According to DFT (r2SCAN), a (101)-oriented film of Bi2 Si1 Ti4 (~9 Å thick, indexed on the ordered crystal's axes, outermost Ti replaced by Sc) (remark: doubtful) has a work function φ of 3.43 eV.

At the optB88-vdW level, the (11-20) surface plane of C1 Mo1 V1 (space group No. 156) (d_slab = 4.4 Å) shows a work function φ of 3.88 eV.

At the hybrid DFT (HSE06) level, the (100) surface plane of Ge1 Pt2 Sn1 (space group No. 59) (d_slab = 7.9 Å) shows a work function φ of 4.69 eV.

According to r2SCAN+rVV10, the Cl_S defect (next to 2 Mo and 1 W) in a sheet of Mo1 S2 Se2 W1 (1 of 12 replaced) (remark: doubtful) has a work function φ of 3.74 eV.

According to hybrid DFT (HSE06), the (101) surface plane of Au2 Sn1 (space group No. 139) (d_slab = 10.2 Å) (remark: doubtful) has a work function φ of 4.26 eV.

At the DFT (r2SCAN) level, the (010) surface plane of Ir1 Ni5 (space group No. 38) (d_slab = 7.6 Å) shows a work function φ of 4.47 eV.

According to DFT (r2SCAN), the (010) surface plane of Co1 Ni1 Zr2 (space group No. 11) (d_slab = 8.0 Å) has a work function φ of 3.97 eV.

At the DFT (r2SCAN) level, a (100)-oriented film of C1 Ca1 Fe1 (~12 Å thick, indexed on the ordered crystal's axes, outermost Ca replaced by Cd) shows a work function φ of 4.30 eV.

At the DFT-PBEsol level, the (001) surface plane of Ag1 La1 Zn2 (space group No. 62) (d_slab = 15.3 Å) shows a work function φ of 2.85 eV.

At the DFT (LDA) level, the (010) surface plane of Mn1 Ni5 (space group No. 65) (d_slab = 15.7 Å) shows a work function φ of 4.86 eV.

According to DFT (r2SCAN), the (10-10) surface plane of Al6 La2 Pd1 (space group No. 164) (d_slab = 5.2 Å) has a work function φ of 2.60 eV.

According to rev-vdW-DF2, the (11-20) surface plane of Nb4 Rh1 (space group No. 166) (d_slab = 9.1 Å) has a work function φ of 4.64 eV.